Computed values

According to r2SCAN, Ni6GaSi (Fm-3m) has a rigidity modulus of 108 GPa and a Young's modulus E of 279 GPa.
At the r2SCAN level, Ta2AlO6 (P2_1/c) shows a rigidity modulus of 125 GPa and a Young's modulus E of 321 GPa.
At the r²SCAN+U level, spinel Co2ZnO4 shows a rigidity modulus of 94 GPa and a Young's modulus E of 249 GPa.
According to r²SCAN+rVV10, YbLiSb (Pnma) has a rigidity modulus of 34 GPa and a Young's modulus E of 81 GPa.
According to r2SCAN, pyrochlore Ce2La2O7 has a rigidity modulus of 65 GPa and a Young's modulus E of 168 GPa.
At the r2SCAN level, SnPb4S5 (R-3m) shows a rigidity modulus of 33 GPa and a Young's modulus E of 82 GPa.
According to r²SCAN+D4, LiZrAs (P4/nmm) has a rigidity modulus of 60 GPa and a Young's modulus E of 149 GPa.
According to r2SCAN, Fe7Ni5 (Cmmm) has a rigidity modulus of 63 GPa and a Young's modulus E of 171 GPa.
According to r2SCAN, RuZrSi (P-62m) has a rigidity modulus of 108 GPa and a Young's modulus E of 275 GPa.
According to r2SCAN, In7Ni2La3 (Cmmm) has a rigidity modulus of 31 GPa and a Young's modulus E of 81 GPa.
According to r²SCAN+rVV10, Ag2SnTeSe2 (Cmc21) has a rigidity modulus of 11 GPa and a Young's modulus E of 30 GPa.
According to r2SCAN, inverse perovskite InTi3C has a rigidity modulus of 99 GPa and a Young's modulus E of 245 GPa.